Simulation summary

(111) surface of TiN with a full NH overlayer where the next nitrogen layer would lie, S atom (in CH3O3S, which has no bond to the surface; bonded to 3 O and C) of reacted MeSO3H (split into CH3O3S (with no bond to the surface) and H (on N)), surface coverage 1.08 nm⁻² by r²SCAN+rVV10 (remark: an idealized termination; other products may be lower) => S–O bond length 1.47 Å, S–C bond length 1.77 Å, Δz above the uppermost heavy atom of the adsorbate-free surface 3.1 Å